- Ti3VCo4 intermetallic (space group P4/mmm, #123): r²SCAN local magnetic moment on V 0.74 μB